DFT results

Crystal	Symmetry	Case	Method	Remark	E_surf [J/m^2]	measured
CaHfIr intermetallic	P4/nmm, #129	(1 0 0) surface, 4.5 Å film	TM	doubtful: it includes the strain energy of another functional's geometry	1.27	-
Ti2W intermetallic	I4/mmm, #139	(1 1 0) surface, 11.3 Å film	EAM (force field)	-	1.71	-
η-N2Ti3	-	(11-20) surface, 8.9 Å film	r²SCAN	-	2.85	-
MoPt3 intermetallic	I4/mmm, #139	(1 0 0) surface, 7.7 Å film	LDA	doubtful: it includes the strain energy of another functional's geometry	2.85	-
In2SeS	Pmn21	(110) surface, 11.4 Å film	r²SCAN	-	0.55	-
Ti2InAl intermetallic	P4/mmm, #123	(1 1 0) surface, 6.1 Å film	WC	doubtful: it includes the strain energy of another functional's geometry	1.64	-
α-Cr	-	(3 1 1) surface, 6.4 Å film	r²SCAN+rVV10	-	4.32	Cr (Im-3m): mean surface energy = 2.3 J/m² (solid at melting point)
Hf5N4 (hafnium nitride)	R-3m, #166	(10-11) surface, 11.0 Å film	rev-vdW-DF2	doubtful: it includes the strain energy of another functional's geometry	2.38	-
La2Cu2O5 (lanthanum copper oxide)	C2/m, #12	(1 0 0) surface, 18.3 Å film	SevenNet-0 (machine-learned potential)	-	0.47	-
Sc2Mn2Ga2C (scandium manganese gallium carbide)	C2/m, #12	(1 0 0) surface, 13.0 Å film	r²SCAN+rVV10	doubtful: it includes the strain energy of another functional's geometry	1.65	-
HfTiNi2 intermetallic	R-3m, #166	(11-20) surface, 6.2 Å film	PBEsol	-	2.16	-
Cd4SnS3Te2	R3m	(11-20) surface, 4.1 Å film	BEEF-vdW	doubtful: it includes the strain energy of another functional's geometry	0.13	-
Be2HgZnTe4 (beryllium mercury zinc telluride)	P3m1, #156	(11-20) surface, 10.4 Å film	PET-MAD-S 1.6 (machine-learned potential)	-	0.18	-
Al8Si (aluminum silicide)	I4/mmm, #139	(1 0 1) surface, 3.6 Å film	r²SCAN	-	1.14	-
NiCu2Al2 intermetallic	Cm, #8	(0 1 0) surface, 7.1 Å film	optB86b-vdW	doubtful: it includes the strain energy of another functional's geometry	1.92	-
Mg3RhAg2 intermetallic	P4/mmm, #123	(1 1 0) surface, 11.2 Å film	rVV10	doubtful: it includes the strain energy of another functional's geometry	1.21	-
Zr2CoGa intermetallic	P21/m, #11	(0 1 0) surface, 5.6 Å film	LDA	doubtful: it includes the strain energy of another functional's geometry	2.24	-
Y5CuGa4 intermetallic	P4/mmm, #123	(1 0 1) surface, 13.7 Å film	r²SCAN	-	1.34	-
Sr3Al2Sn4 intermetallic	C2/m, #12	(0 1 0) surface, 9.1 Å film	MACE-MPA-0 (machine-learned potential)	-	0.59	-
Na4LiI5 (sodium lithium iodide)	Immm, #71	(1 0 0) surface, 8.9 Å film	PET-OMat-S (machine-learned potential)	-	0.16	-
ZrAg4 intermetallic	Immm, #71	(0 0 1) surface, 7.3 Å film	PBEsol	-	1.05	-
Ti4IrCu intermetallic	P4/mmm, #123	(1 1 0) surface, 6.4 Å film	r²SCAN	-	2.20	-
TiFeCoGa	F-43m	(110) surface, 4.1 Å film	r²SCAN+SOC	doubtful	2.10	-
double perovskite Ba2INaO6	-	(1 1 0) surface, 11.7 Å film	r²SCAN	-	0.88	-